Computed values

Si substituting for Ti at the (011) twin boundary in C54 TiSi2, 0.88 solute atoms per nm², with a the shortest axis and c the longest; DFT-r2SCAN (remark: not checked against measurements); E_seg (best site, relative to the matching site in bulk TiSi₂, negative if bound) -0.84 eV